Q: What does DFT (r2SCAN) give for HfAl3/Si(100)?
A: The interface energy per unit area is 0.76 J/m2.

Task: estimate the DFT (r2SCAN) result for HfZn2/ZnO(000-1).
Answer: interface energy per unit area -1.74 J/m2

Task: estimate the DFT (r2SCAN) result for Nb6C5/3C-SiC(110).
Answer: interface energy per unit area 2.04 J/m2

Q: What does DFT (r2SCAN) give for Nb3Pb/AlN(0001)?
A: The interface energy per unit area is 2.14 J/m2.

Task: estimate the DFT (r2SCAN) result for Pd3Sn on Si(110).
Answer: interface energy per unit area 0.02 J/m2

Q: What does DFT (r2SCAN) give for Ir/InGaAs2(001)?
A: The interface energy per unit area is 1.10 J/m2.

Task: estimate the DFT (r2SCAN) result for Zr3Ir/4H-SiC(000-1).
Answer: interface energy per unit area 0.63 J/m2

Task: estimate the DFT (r2SCAN) result for PtIn2 on α-Ga2O3(0001).
Answer: interface energy per unit area 1.40 J/m2

Task: estimate the DFT (r2SCAN) result for Al/AlP(001).
Answer: interface energy per unit area 1.08 J/m2

Q: What does DFT (r2SCAN) give for Au5Sn/AlP(001)?
A: The interface energy per unit area is 0.32 J/m2.

Q: What does DFT (r2SCAN) give for Hf5Sn3/Ga2AsP(110)?
A: The interface energy per unit area is 0.00 J/m2.

Q: What does DFT (r2SCAN) give for Tl/N-terminated diamond(111)?
A: The interface energy per unit area is 3.26 J/m2.